Simulation summary

PET-OMAD-S+D3(BJ) (machine-learned potential) run on InGa4As2Sb3 [I-4m2] finished: E_form = -0.09 eV atom⁻¹
DFT (PBEsol) run on orthorhombic NaThCuS3 [Cmcm, No. 63] finished: electron effective mass = 1.08 m_e
r2SCAN meta-GGA run on orthorhombic WReO6 [Cmmm, No. 65], on the lattice of WMoO6 finished: avg. NN distance rNN = 1.892 Å, average Re-site bond length (6 nearest neighbors) = 1.890 Å
PET-MAD-S 1.6 (machine-learned potential) run on monoclinic ordered Ga0.5Al0.5P0.75As0.25 [Pm, No. 6] finished: cell volume per atom = 21.0 A^3/atom
DFT (PBEsol) run on WMoN2 [Imm2] finished: cell volume per atom = 9.9 A^3/atom
PBE0@PBE run on Ta2O5 [Cmmm], -1.2% biaxial strain in the (010) plane finished: theoretical band gap = 4.75 eV [experiment: unstrained Ta2O5 (phase not stated): band gap = 4.0 eV (approximate)]
MACE-MPA-0 (machine-learned potential) run on orthorhombic Ti2NbCo8Cu [Pmm2, No. 25], +2% biaxial strain in the (001) plane finished: cell volume per atom = 12.6 A^3/atom
HSE06 hybrid DFT run on monoclinic TiSiN2O [Cc, No. 9] finished: theoretical band gap = 3.77 eV
DFT (PBE) run on La2AlAs3 [P-6m2], at 1 GPa finished: cell volume per atom = 26.3 A^3/atom
r2SCAN meta-GGA run on In3Ga2AlSb6 [C222] (remark: without LO-TO splitting) finished: highest optical phonon frequency at Γ = 300 cm⁻¹
DFT (PBE) run on monoclinic Ti4MoAl3 [Cm, No. 8], -3% biaxial strain in the (100) plane, other dimensions held finished: electronic DOS in a window of about ±0.2 eV centered on the Fermi energy = 0.757 states/eV per atom
DFT-LDA run on LaTiNO2 [Pmma], at 5 GPa finished: theoretical band gap = 0.61 eV
PBE+U run on orthorhombic CsNiGaF6 [Imma, No. 74] finished: net magnetic moment μ = 0.00 μB/atom
DFT (PBE) run on orthorhombic GeSi2O6 [C222, No. 21], +2% uniaxial strain along [100], other dimensions held finished: strain energy = 3.245 meV atom⁻¹, uniaxial stress σ (positive in tension) = 3.676 GPa
r2SCAN meta-GGA run on tetragonal MoFeGa [I4mm, No. 107], +3.6% uniaxial strain along [001] (remark: doubtful) finished: theoretical band gap = 0.00 eV
PBEsol+D3(BJ) run on tetragonal ordered ZnS0.8Se0.2 [I-4m2, No. 119] finished: E_form = -0.77 eV atom⁻¹
r2SCAN meta-GGA run on YScAlN3 [Amm2], at 4 GPa finished: unit-cell parameter a = 4.502 Å, unit-cell parameter b = 4.536 Å, unit-cell edge length c = 13.82 Å, D_calc = 4.774 g/cm3, avg. NN distance rNN = 2.122 Å, shortest Al nearest-neighbour distance = 1.904 Å
DFT (PBEsol) run on monoclinic Ti2CN [C2/m, No. 12], C2/m order finished: E_form = -1.48 eV atom⁻¹
HSE06@PBE run on AgBiNCl [R3m], at 2 GPa finished: theoretical band gap = 1.35 eV
DFT (PBE) run on rhombohedral ordered In1.5Al0.5O3 [R3, No. 146] (remark: doubtful) finished: direction-averaged hole mass mh (harmonic mean) = 2.834 m_e
PW91 run on hexagonal YCd2 [P6/mmm, No. 191], +1.5% biaxial strain in the (11-20) plane finished: electronic DOS in a window of about ±0.2 eV centered on the Fermi energy = 0.752 states/eV per atom, average vF = 5.118 10⁵ m/s
PBEsol+D3(BJ) run on monoclinic ordered K0.5Li0.5HO [C2, No. 5] (remark: doubtful: it relaxed to a cell whose proportions differ from the given one's by over 8%) finished: cell volume per atom = 11.3 A^3/atom
DFT (PBE) run on orthorhombic Cd2HgTe3 [C222, No. 21], +3% biaxial strain in the (001) plane, other dimensions held finished: strain energy = 13.08 meV atom⁻¹, average in-plane normal stress (+ tensile, − compressive) = 1.921 GPa
DFT (PBEsol) run on Hf8C5 [R-3m], +2% biaxial strain in the (0001) plane, other dimensions held finished: electronic DOS in a window of about ±0.4 eV centered on the Fermi energy = 0.410 states/eV per atom, strain energy = 15.97 meV atom⁻¹, average in-plane normal stress (+ tensile, − compressive) = 8.598 GPa